Simulation summary

[mBEEF] AgP3O8 (space group #12) (remark: doubtful): harmonic average of the effective mass of holes over crystal directions = 5.741 m_e
[vdW-DF2] RhBa2 (space group #136): electronic density of states near the Fermi level (within about 0.4 eV) = 0.830 states/eV per atom
[DFT (r2SCAN)] Ca3Pd2Au (space group P4/mmm): formation energy from the elements = -0.73 eV atom⁻¹
[GLLB-SC] BeZnS2 (space group Pmn21) (remark: doubtful): harmonic average of the effective mass of holes over crystal directions = 0.594 m_e
[DFT (r2SCAN)] CoLa (space group #194), ruthenium substituting for cobalt, 1/16 substitution (remark: doubtful: it includes the strain energy of another functional's geometry): substitution energy E_sub = -0.48 eV
[SevenNet-l3i5 (machine-learned potential)] Sn5Ge2Si5 (space group #6): G_Hill = 22.98 GPa, polycrystalline Young's modulus (Hill) = 60.84 GPa, Poisson's ratio from the Hill-averaged bulk and shear moduli = 0.324, HV (empirical estimate) = 3.469 GPa
[DFT (r2SCAN)] PdLa2Si3 (space group #69): electronic density of states near the Fermi level (within about 0.4 eV) = 0.435 states/eV per atom
[DFT (PBEsol)] PtV4(10-11) slab (space group #166), 3.5 Å slab: electronic density of states near the Fermi level (within about 0.2 eV) = 1.216 states/eV per atom
[optB86b-vdW] NaCsPH (space group #156) (remark: doubtful: it includes the strain energy of another functional's geometry): formation energy from the elements = -0.38 eV atom⁻¹
[DFT (PBEsol)] In2GaP2Sb (space group Cm): G_Hill = 31.14 GPa, polycrystalline Young's modulus (Hill) = 79.71 GPa, Poisson's ratio from the Hill-averaged bulk and shear moduli = 0.280, HV (empirical estimate) = 4.702 GPa, aggregate compressional wave velocity VP = 4.466 km/s, transverse acoustic velocity vT in polycrystalline form = 2.469 km/s
[DFT (r2SCAN)] InCaClBr2(100) slab (space group #63), 8.5 Å slab: E_surf = 0.30 J m⁻²
[DFT (r2SCAN)] RuMoGe, film, in (11-20) orientation,, film thickness ~8 Å, plane indexed on the ordered lattice, Pd replacing the outermost Ru atoms: electronic density of states near the Fermi level (within about 0.2 eV) = 0.756 states/eV per atom
[hybrid DFT (HSE06)] CsTiSeS2 (space group P-1), (100) surface, 21.5 Å film: E_surf = 0.24 J m⁻²
[r2SCAN+D3(BJ)-ATM] PdMo2Hf3 (space group #65), neutral hafnium vacancy (14-fold site), 24-atom supercell, referenced to the pure elements: defect formation energy = 4.36 eV
[DFT (r2SCAN)] Cd3CaO4 (space group #123), antimony substituting for cadmium (site 2 of 2), 8.33% Sb substitution: electronic density of states near the Fermi level (within about 0.4 eV) = 0.055 states/eV per atom
[hybrid DFT (HSE06)] Mo7Nb (space group #123), vanadium substituting for molybdenum (site 1 of 4), 1/28 substitution: electronic density of states near the Fermi level (within about 0.4 eV) = 0.390 states/eV per atom
[DFT (r2SCAN)] PtYbGe(010) slab (space group #62), 6.5 Å slab: E_surf = 1.38 J m⁻²
[SOGGA] Li4TeSeO8 (space group #17) (remark: doubtful): harmonic average of the effective mass of holes over crystal directions = 3.537 m_e
[sX-LDA] Mg2K2Si2O7(10-10) slab (space group #162), 13.2 Å slab: theoretical Eg (direct) = 4.688 eV
[hybrid DFT (HSE06)] PbFCl-type CaHCl (space group #129), neutral hydrogen vacancy, 48-atom supercell, referenced to the pure elements (remark: doubtful: it includes the strain energy of another functional's geometry): defect formation energy = 1.47 eV
[MACE-MPA-0 (machine-learned potential)] Zr2Mn3Ge4 (space group Fmmm): ΘD (elastic) = 424.3 K
[vdW-DF-cx] Co2Ir3Ru2(100) slab (space group #12), 8.7 Å slab: electronic density of states near the Fermi level (within about 0.2 eV) = 1.397 states/eV per atom, spin polarization near the Fermi level = -13.99 %, maximum local spin moment = 1.667 μ_B
[hybrid DFT (HSE06)] MoW2S4Te2, 2D sheet: theoretical widest band gap in the vicinity of the Fermi level = 1.840 eV, theoretical HOMO-LUMO energy gap ΔEHL = 1.840 eV
[DFT (PBEsol)] Ti5Se4(110) slab (space group #87), 13.6 Å slab: theoretical band gap = 0.00 eV
[BEEF-vdW] MgTiCuIn (space group P4mm), (110) surface, 6.4 Å film (remark: doubtful: it includes the strain energy of another functional's geometry): E_surf = 1.05 J m⁻²
[HISS] SrCuNiF6 (space group C2), (100) surface, 8.1 Å film: conduction band minimum below the vacuum level = 3.76 eV
[DFT (PBEsol)] β-PbO2(100) slab (space group #136), 5.0 Å slab: E_surf = 0.84 J m⁻²
[hybrid DFT (HSE06)] ZnCa2NAs (space group #123): formation energy from the elements = -0.85 eV atom⁻¹
[hybrid DFT (HSE06)] Rb2AgNbS4, (010) film, about 14 Å thick, with O for the outermost S: conduction band minimum below the vacuum level = 1.95 eV
[DFT-LDA] Pt3TaMg2(110) slab (space group #123), 8.1 Å slab: work function φ = 4.70 eV
[DFT (PBEsol)] Ca2LaZn2Ga2 (space group R-3m), neutral Zn vacancy, 28-atom cell, from the pure elements: defect formation energy = 1.36 eV
[hybrid DFT (HSE06)] MgCa3C6 (space group #6): volume = 15.8 A^3/atom